Ag2Cu5 (I4/mmm), started as Immm
functional: HSE06 hybrid DFT
calculated energy band gap: 0.00 eV